DFT results

According to r²SCAN, PtLa$_2$CaGe$_2$ [Pnma] has a D$_{calc}$ of 6.87 g/cm³, an energy relative to competing phases of 41 meV atom⁻¹ and a cohesion energy of 4.90 eV/atom.
According to r2SCAN, ZnTe with 45% CdTe, doped with 10^20.7 cm⁻³ Li and 10^19.5 cm⁻³ S, grown at 1000 °C with anion share 1 has a log10 of the p-type carrier density in 1/cm³ of 20.43, a log10 of the compensating charge concentration in cm⁻³ of 19.48, a solid solubility as log10(atoms/cm³) of 21.00 and a dopant supersaturation of -0.0614 eV.